{"formula": "Ca1 Se2", "sg": "I4/mcm", "case": "at 300 K", "xc": "DFT (r2SCAN)", "cubic-to-harmonic force ratio in percent at classical thermal displacements": 19, "percentage contribution of four-phonon processes to the scattering of heat-carrying phonons": 7, "wave-like tunneling share of κL in percent": 4}